With LDA, we obtain for MgLaIrGe2 (I-4m2) a heat of formation of -0.70 eV atom⁻¹.